When InCo$_4$S$_8$(001) (space group F-43m) (thickness t = 4.8 Å) is calculated with GGA-PBEsol, the work function is 5.32 eV.
We ran r2SCAN meta-GGA on NiIrCaP$_2$(100) (space group I-4m2) (thickness t = 9.9 Å) and found that its work function is 3.97 eV.
We ran HSE06 hybrid DFT on MoVTaC$_2$(11-20) (space group R3m) (thickness t = 9.1 Å) and found that its work function is 3.74 eV.
When Sn$_2$Pd$_3$Au$_2$(001) (space group C2/m) (thickness t = 19.6 Å) is calculated with OFR2, the work function is 4.50 eV.